crystal  case  method  d(O_ads–Rh_surf), shortest [Å]  length of the longest O-C bond within the adsorbed species [Å]  length of the C–H bond in the adsorbed state [Å]  length of the O–H bond in the adsorbed state [Å]
HCOOH on CH2CHCH2-precovered Rh(111) (3.0 CH2CHCH2/nm²)  supercell area of 1.01 nm²  rev-vdW-DF2  2.22  1.31  1.10  1.04